DFT results

r²SCAN gives BaSrGa4O8 in P-31m a calculated widest DOS gap near the Fermi level E_F of 3.489 eV and a calculated energy gap between occupied and unoccupied states of 3.489 eV.

HSE06 predicts that UCuSb2 (101) in P4/nmm (slab thickness = 7.8 Å) (remark: doubtful: it includes the strain energy of another functional's geometry) has a surface energy of 0.7 J/m².